{"formula": "cubic carbon diselenide", "sg": "Pa-3, cubic", "xc": "DFT (LDA)", "formation energy from the elements [eV atom⁻¹]": 0.9}
{"formula": "tetragonal AlScZr2", "sg": "P4mm, tetragonal", "xc": "DFT (PBEsol)", "electron-phonon resistivity at 300 K [μΩ cm]": 52}
{"formula": "V2Te", "sg": "P4/nmm", "xc": "DFT (LDA)", "near-Fermi-level density of states (DOS, window half-width ≈ 0.2 eV) [states/eV per atom]": 0.912}
{"formula": "orthorhombic GaAlN2", "sg": "Pmmn, orthorhombic", "case": "(100) plane strained biaxially by -1%", "xc": "vdW-DF-C09", "mean atomic volume [Å³/atom]": 9}